DFT results

the reaction HCOOH* → HCOO* + H* on Mo(321) precovered with 1.8 acac per nm², 1.67 nm² cell, acac: acetylacetonate / r²SCAN+rVV10//rev-vdW-DF2 (remark: the same calculation in rev-vdW-DF2 missed its lab check on clean surfaces' barriers; the layer has a lower arrangement that the search missed; any barrier to entering the layer is left out) / energy of the transition state relative to the gas-phase reactant -1.58 eV
the reaction SiH3Cl* → SiH2Cl* + H* on Si-terminated PtSi(011) (axes b < a < c) precovered with 3.8 CH3 per nm², 1.58 nm² cell / RPBE//rev-vdW-DF2 (remark: any barrier to entering the layer is left out) / energy of the transition state relative to the gas-phase reactant 0.39 eV